DFT results

Within DFT (r2SCAN), Al2CoIr2PdTi2 (space group P-4m2, #115) is found to have a logarithmic volume derivative of the magnetic moment of 0.76 and a bulk modulus (K) of 209 GPa.

intermetallic LaWFe11 (space group Imm2, #44) was studied in DFT (r2SCAN), where its logarithmic volume derivative of the magnetic moment equals 0.71 and its bulk modulus (K) equals 134 GPa.

Within DFT (r2SCAN), the praseodymium manganese silicide PrMn2Si2 (space group I4/mmm, #139) (remark: 4f moments left out) is found to have a logarithmic volume derivative of the magnetic moment of 0.76 and a bulk modulus (K) of 89.7 GPa.

Within DFT (r2SCAN), the chromium indium gallium carbide Cr4InGaC2 (space group P-6m2, #187) is found to have a logarithmic volume derivative of the magnetic moment of 1.34 and a bulk modulus (K) of 124 GPa.